formula; symmetry; case; method; remark; result
amorphous SiO2 with 4.1 OH per nm²; -; "reaction O-[C3H9Si]* + AlCl3 → O-AlCl2* + [C3H9Si]Cl at a full inhibitor layer of (dimethylamino)trimethylsilane (bound by SiMe3(NMe2) + H* → SiC3H9* + C2H7N; 2.8 per nm²), 1.45 nm² cell"; rev-vdW-DF2//r2SCAN+rVV10; "not checked against measurements; one patch of a glass that a learned potential made; the slab has a lower form"; "saddle-point energy relative to the isolated reactants 0.42 eV; energy barrier with respect to the adsorbed state 1.12 eV; adsorbed-product state energy with respect to the isolated reactants -0.25 eV; overall reaction energy, separated reactants to separated products 0.06 eV"
amorphous InGaZnO_x (In/Ga/Zn molar ratio 2/1/2); -; "O atom (bonded to 4 In; 3.29 Å from the defect) at interstitial H (charge -1; as a hydroxyl; nearest metals Ga at 2.3 Å, In at 2.4 Å, In at 2.6 Å, Zn at 2.7 Å and In at 2.9 Å)"; HSE06 on r2SCAN geometries; "such values missed their lab check; a learned potential made the glass; metals trap two of the electrons, and in HSE06 such forms are almost never as stable as charge +1"; oxygen-17 quadrupolar coupling C_Q -1.51 MHz
gas-phase dissociation TaEtCl2 → TaEtCl + Cl; -; -; r2SCAN-D4//ωB97X-D3(BJ); "not checked against measurements; a ground state's spin is unsure"; bond strength (BDE, 0 K) 4.86 eV
amorphous InGaZnO_x (In/Ga/Zn molar ratio 2/1/1); -; "O atom (bonded to 3 In and 1 Ga; 2.78 Å from the defect) at an O vacancy holding one H (charge +1; as H on metal; the missing O was bonded to 3 In and 1 Zn; nearest metals In at 1.9 Å, In at 2.2 Å, In at 2.3 Å, Ga at 3.5 Å and Zn at 3.5 Å)"; DFT-r2SCAN; "not checked against measurements; a learned potential made the glass; includes a lasting rearrangement of the glass; without the cell's charged background, about 0.2 eV higher per unit of positive charge; with the core hole its sign may differ"; "initial-state O 1s core-level shift (CLS) from the mean O binding energy in the defect-free film 0.40 eV; initial-state ΔBE(O 1s) vs. the same atom without the defect 0.06 eV"
Hf0.5Zr0.5O2/SiO2 on Si(001); -; "O atom (bonded to 1 Si at 1.61 Å and 1 Zr at 2.04 Å with an angle of 157°; 0.9 Å into the amorphous SiO2 from the SiO2/Hf0.5Zr0.5O2 interface nearest the channel's upper face) in a stack"; DFT-HSE06; one small model of the interface; ground-state intrinsic atomic orbital (IAO) charge on the oxygen atom -0.89 e
H-covered Si₀.₇₅Ge₀.₂₅(001)-2×1, coherently strained to Si (−1.0% in-plane strain); -; reaction H* + H* → H2(g) (recombinative desorption) at the two atoms of one dimer (Si-H and Ge-H), surface cell area 2.36 nm²; rev-vdW-DF2//r2SCAN+rVV10; "not checked against measurements; one random arrangement of the alloy; other bonds change too; the surface rearranged as it relaxed"; "ΔE_rxn (separated products) 1.46 eV; reaction energy ΔE before by-product desorption, products adsorbed 1.40 eV; desorption energy of the gaseous product 0.06 eV"
rock salt Al0.75Sc0.25N with compensating vacancies on 4.17% of the cation sites and compensating vacancies on 4.17% of the N sites; -; no applied stress, one SQS realization with cell contents Al₃₄Sc₁₂N₄₆; DFT-r2SCAN; -; a 4.191 Å
interstitial H near the interface of SiO2 on Si(001) under 1.5% biaxial tension; -; 0.4 Å into the amorphous SiO2 from interface 1, bonded to 1 Si at charge +1, bonded to 1 H at charge -1, Fermi level at the VBM of Si, against H2 molecules; DFT-r2SCAN; "one site in one model; includes a wider rearrangement of the stack; not checked against measurements"; ΔEf, charge state +1 0.11 eV
Ru (0001), bare; -; "reaction Ru(PhEt)(Et-chd) → Ru(PhEt)* + Et-chd* (Ru(PhEt)(Et-chd) = (1-ethyl-1,4-cyclohexadiene)(ethylbenzene)ruthenium) at a full inhibitor layer of bis(dimethylamino)dimethylsilane (bound by SiMe2(NMe2)2 → SiC6H17N2* + ½ H2; 1.9 per nm²), less one molecule per cell,, lateral cell area 1.57 nm², under 10 Pa of gas"; transition-state theory on optB88-vdW//r2SCAN+rVV10; "not checked against measurements; its electronic state is in doubt; with estimated vibrations"; log10 of the rate constant of the reverse reaction in s⁻¹ at 250 °C 3.4
wurtzite BeO; -; Zr_Be; DD-RSH-CAM; "less sure for a partly filled d or f shell; the host's gap may be too wide"; "E(2+/+) - E_VBM 6.38 eV; E_CBM - E(2+/+) 5.30 eV; E(+/0) - E_VBM 7.75 eV; donor ionization energy (+/0) 3.92 eV; E(2-/4-) - E_VBM 10.04 eV; E_CBM - E(2-/4-) 1.63 eV"
InN; -; As_N, at chemical potentials of -0.78 eV (As) and -0.2 eV (N) with respect to the elemental reference phases; r2SCAN with HSE06 band edges; "an unsure finite-size correction; the defect may not keep this charge in a larger cell; not checked against measurements"; defect formation energy ΔHD,q (q = +3, EF = EV) 1.81 eV
CCHCC* → CCHC* + C* on Rh(211); -; -; r2SCAN+rVV10//rev-vdW-DF2; "not checked against measurements; the slab's lower magnetic state isn't used"; reaction energy relative to isolated adsorbed species, without coadsorbate interactions -0.74 eV
Ti₂CN; I4₁/amd; Ag_Ti, chemically ordered alloy; PBEsol on r2SCAN geometries; not checked against measurements; E_sol(Ag), μ_Ag = E_bulk(Ag), μ_Ti = E_bulk(Ti) 7.40 eV
TiSi₂; Fddd; Cl_Si, axes labelled so that c > b > a; DFT-PBEsol; not checked against measurements; "relative formation energy of Cl (most stable site = 0) under extreme Ti-rich conditions, at which a native defect forms at no energy cost 0.00 eV; relative formation energy of Cl (most stable site = 0) under extreme Si-rich conditions, at which a native defect forms at no energy cost 0.11 eV; defect formation energy relative to the lowest-energy Cl site, with chemical potentials halfway between their extremes 0.00 eV"
LiAu3; Pm-3m; r2SCAN structure; DFT-r2SCAN; -; "Sharvin conductance per unit area through the (001) plane 0.598 ×10¹⁵ S/m²; Sharvin conductance per unit area through the (110) plane 0.638 ×10¹⁵ S/m²; Sharvin conductance per unit area through the (111) plane 0.641 ×10¹⁵ S/m²"
defective CaTiO₃ in the perovskite structure with 1 O vacancy and 2 Ti-site Y per 8 f.u.; -; lowest-energy configuration found, zero stress, space group P1, pseudocubic axes with a ≤ b ≤ c; DFT-PBEsol; not checked against measurements; "lattice constant a 3.855 Å; lattice parameter b 3.870 Å; c-axis lattice constant 4.004 Å; V_cell/Z 59.73 Å3; average bond angle at anions shared by neighboring octahedra 147.3 °; maximum absolute deviation of the lattice angles α, β, γ from 90° 0.5 °"